DFT results

Formula	Space group	Theory	Remark	ΔH_f [eV per atom]
ordered TiGa₀.₅Al₁.₅	No. 65	DFT (PBEsol)	-	-0.46
CsZnAs	No. 194	mBEEF	-	-0.49
Cr6PdPtN2	Fm-3m	DFT (PBEsol)	-	-0.34
BaCdPt₂Ga	No. 119	r²SCAN+D3(BJ)-ATM	-	-0.69
C4SiGe3	R3m	HSE06 hybrid DFT	-	0.86
Ca₂RhPt₃	No. 166	AM05	-	-0.78
Ba₄TeSeH₄	No. 65	MS2	doubtful: it includes the strain energy of another functional's geometry	-1.17
HfTiSi	No. 139	HSE06 hybrid DFT	doubtful: it includes the strain energy of another functional's geometry	-0.77
Rb₂KTlI₄	No. 10	rVV10	doubtful: it includes the strain energy of another functional's geometry	-1.56
BaIr2Cd	R-3m	PET-OMat-S (machine-learned potential)	-	-0.02
LaAg₂Pt₃	No. 65	HSE06 hybrid DFT	-	-0.62
CuZnHgBS₄	No. 82	SevenNet-l3i5 (machine-learned potential)	-	-0.39
Y₂ScNiCu₂Al₃	No. 38	r2SCAN meta-GGA	-	-0.54
SrNiGe₂	No. 166	DFT-LDA	doubtful: it includes the strain energy of another functional's geometry	-0.57
Zn2PBr	P-4m2	PET-OMAD-S (machine-learned potential)	-	-0.46
CaMg5La4	P2/m	r2SCAN meta-GGA	-	0.03
BaSrPtZn	R3m	r²SCAN+D3(BJ)-ATM	-	-0.61
MgZn₂Se₃	No. 36	r²SCAN-L	doubtful: it includes the strain energy of another functional's geometry	-0.98
TaRhPtCu	No. 216	HSE06 hybrid DFT	-	-0.55
Ba₄AsBr₂Cl₃	No. 44	r2SCAN meta-GGA	-	-2.46
CaAuMgSi2	I-4m2	TPSS	-	-0.46
ordered Mg₀.₅Hg₀.₂₅Zn₀.₂₅Se	No. 115	BEEF-vdW	-	-0.83
MoRh₂Zn	No. 123	optB86b-vdW	-	-0.32
ordered Hg₀.₅Zn₀.₅Se	No. 122	r2SCAN meta-GGA	-	-0.54
ordered Li₀.₅Na₀.₅AlS₂	No. 82	WC	-	-1.29
ordered Sn₀.₅Ge₀.₅S₀.₅Te₀.₂₅Se₀.₂₅	No. 6	rev-vdW-DF2	-	-0.39
CdPbTeO₆	No. 149	HSE06 hybrid DFT	-	-0.94
RuNi₂Si₃	No. 123	HSE06 hybrid DFT	-	-0.47
TiWS₂Se₂	No. 8	rVV10	-	-0.85
SrMn2Bi2	P-3m1	SCAN	not the ground state; doubtful: it includes the strain energy of another functional's geometry	-0.33
Cd₂BaP₂	No. 139	DFT (PBEsol)	-	-0.54
Zr₆Ga₂P	No. 189	HSE06 hybrid DFT	-	-0.80